At the r²SCAN+rVV10 level, C8H8N2O in P-1 shows a Vzz at the O nucleus of -12.6 ×10²¹ V/m², an EFG asymmetry parameter η at the O site of 0.74, a magnitude of the O quadrupole coupling constant of 7.82 MHz and a highest ν_NQR(O) of 2.16 MHz. According to r²SCAN+rVV10, HfAgRbTe3 in P21/m has a B/G of 2.00, a longitudinal elastic wave velocity (vl) of 2.65 km/s, a shear sound velocity of 1.45 km/s, an average speed of sound of 1.62 km/s, a θ_Debye of 152 K and a theoretical minimum κL of 0.31 W/m·K. At the DFT-r2SCAN level, PdSrTeO6 in P312 shows a bulk modulus K of 105 GPa. According to r²SCAN + spin-orbit coupling, ZrScNaO4 in Pmc21 has a valence-band spin-splitting energy of 0.00 meV and a conduction-band spin splitting of 0.00 meV. According to DFT-r2SCAN, ZnIr9Fe2 in P4/mmm has a formation energy from the elements of -0.05 eV atom⁻¹. According to r²SCAN+rVV10 shifted to the HSE06 gap, PtCs2TeSe in Imm2 has a calculated absorption threshold measured from the band-gap energy of 0.66 eV, a direct absorption edge (α = 10 μm⁻¹) of 2.97 eV, a direct absorption coefficient at 589 nm of 0.00 per μm and a limiting efficiency of a 0.5-micrometre-thick solar cell based on the direct absorption spectrum of 8.7 %. According to r²SCAN+rVV10, Ac2SeCl2 in R-3m has a distance between the nearest actinium and chlorine atoms of 3.05 Å and a distance between the nearest actinium and selenium atoms of 3.07 Å. According to DFT-r2SCAN, PdMnSrAs2 in I-4m2 has a Bader volume averaged over Sr sites of 19.1 Å3, a Bader volume averaged over Mn sites of 13.3 Å3, a Bader volume averaged over Pd sites of 20.4 Å3 and a Bader volume averaged over As sites of 25.5 Å3. According to r²SCAN shifted to the HSE06 gap + spin-orbit coupling, Ag3At2Cl in Imm2 has a calculated absorption threshold measured from the band-gap energy of 0.55 eV, a direct absorption edge (α = 10 μm⁻¹) of 2.81 eV, a direct absorption coefficient at 589 nm of 5.8 per μm and a limiting efficiency of a 0.5-micrometre-thick solar cell based on the direct absorption spectrum of 16.3 %. At the DFT-HSE06 level, Sn2SF2 in C2/m shows a calculated smallest direct band-gap energy Eg,dir of 2.28 eV, a calculated fundamental gap including spin–orbit effects of 2.08 eV and a calculated lowest direct energy gap with spin–orbit effects of 2.27 eV. According to DFT-r2SCAN, Sn2Ga2Zr5 in Cmce has an interband part of Im ε(ω) at a photon energy of 3 eV of 13 and an interband part of Im ε(ω) at a photon energy of 5 eV of 10. According to DFT-r2SCAN, Th2CeO6 in P-3m1 has a volume per atom of 14.2 A^3/atom. At the DFT-r2SCAN level, NiMg in Fd-3m shows a Bader volume averaged over Mg sites of 7.4 Å3 and a Bader volume averaged over Ni sites of 22.1 Å3. At the DFT-r2SCAN level, Y4AgSeS2 in P2/m shows a Re εr at 633 nm wavelength of -2.7 and an imaginary permittivity ε″ at 633 nm of 12. According to DFT-r2SCAN, Sn6NiCo in C2/m has a volume per atom of 22.1 A^3/atom. According to r²SCAN+rVV10, Bi2Mg2Sr in I4/mmm has a VB1–VB2 splitting of 0.67 eV. At the DFT-r2SCAN level, the 155Gd Mössbauer effect in Pd3Gd in Pm-3m shows a gadolinium isomer shift δIS (rel. to source in SmPd3 matrix) of 0.07 mm/s and a Gd quadrupole interaction eQV_zz of 0.00 mm/s. At the r²SCAN+rVV10 level, C24H24Cl2CuN8O10 in P-1 shows a 2p-projected electron count per N site in the occupied bands of 3.3, a DOS-weighted average of E − E_VBM over occupied N 2p states of -5.16 eV, a 1s-projected electron count per H site in the occupied bands of 0.6, a DOS-weighted average of E − E_VBM over occupied H 1s states of -5.83 eV, a 3p-projected electron count per Cl site in the occupied bands of 1.4 and a DOS-weighted average of E − E_VBM over occupied Cl 3p states of -8.09 eV. According to DFT-r2SCAN, VMn2CoIr2Ga2 in P-4m2 has a bulk modulus K of 183 GPa. According to DFT-HSE06, CdMg2Te3 in Cc has a calculated electronic band gap of 2.71 eV. According to r²SCAN+rVV10, Bi5InLa2 in Cmmm has a Re εr at 633 nm wavelength of -10 and an imaginary permittivity ε″ at 633 nm of 23. According to DFT-r2SCAN, Ir3Rh3Ti2 in Pm has a 3d-projected electron count per Ti site in the occupied bands of 2.8, a centre of gravity of the occupied Ti 3d states with respect to the Fermi energy of -2.49 eV, a 4d-projected electron count per Rh site in the occupied bands of 8.2, a centre of gravity of the occupied Rh 4d states with respect to the Fermi energy of -3.02 eV, a 5d-projected electron count per Ir site in the occupied bands of 7.9 and a centre of gravity of the occupied Ir 5d states with respect to the Fermi energy of -3.31 eV. According to r²SCAN+U, LiNiFeF6 in P42nm has a 300 K effective density of valence-band states NV of 1.4e+21 cm^-3, a separation of the two highest valence bands in the VBM spin channel of 0.00 eV and an absolute energy difference between the majority- and minority-spin VBMs of 0.20 eV. At the DFT-r2SCAN level, PuBa2O3N in Immm shows a hole effective mass along the a axis of 30 m_e, a hole effective mass along c of 32 m_e and a b-axis hole mass mh,b of 41 m_e. At the r²SCAN+rVV10 shifted to the HSE06 gap level, C18H32N8O6PtS4 in P-1 shows a long-wavelength index of refraction of 1.98, an ε_inf of 3.94, a birefringence in the long-wavelength limit of 0.402, a birefringence Δn at 589 nm of 1.543, a direct absorption edge (α = 1 μm⁻¹) of 2.00 eV and a calculated absorption threshold measured from the band-gap energy of 0.01 eV. According to r²SCAN+U, TiPaCr2O8 in I-4m2 has a DOS effective mass md* of the conduction band of 1.2 m_e, an effective DOS Nc (T = 300 K) of 3.2e+19 cm^-3, a CB1–CB2 separation within the CBM spin channel of 0.18 eV, a separation between the spin-up and spin-down conduction band minima of 0.42 eV, an effective mass of holes of 3.7 m_e and a DOS effective mass m*_DOS (holes) of 2.5 m_e. According to DFT-r2SCAN, SrZnAs2O7 in P21/c has a G-modulus of 33.7 GPa, a modulus of elasticity in tension of 85.5 GPa, a Poisson's ratio σ of 0.27, a calculated density of 4.55 g/cm3, a bulk modulus −V(∂P/∂V) of 61.0 GPa and a universal anisotropy factor AU of 0.43. At the DFT-r2SCAN level, LaNi2Au3 in P6/mmm shows a distance between the nearest nickel and gold atoms of 2.63 Å and a distance between the nearest lanthanum and nickel atoms of 3.15 Å. At the r²SCAN+rVV10 level, PuBeCsSe3 in P21/m shows a Pu atomic magnetic moment μ(Pu) of 4.81 μB. According to r²SCAN+rVV10 shifted to the HSE06 gap, Yb2(C3H2O6)3·6H2O in R32 has a n(E ⊥ c) at 589 nm of 1.53 and a refractive index at 589 nm for light polarized along c of 1.49. At the DFT-r2SCAN level, IrTi3Te6 in R-3 shows an iridium 5d density of states at the Fermi energy per eV per iridium atom of 0.63, a titanium 3d density of states at the Fermi energy per eV per titanium atom of 1.10, a tellurium 5s density of states at the Fermi energy per eV per tellurium atom of 0.019 and a tellurium 5p density of states at the Fermi energy per eV per tellurium atom of 0.17. According to DFT-HSE06, TaRbSiS5 in P-1 has a calculated electronic band gap of 1.57 eV.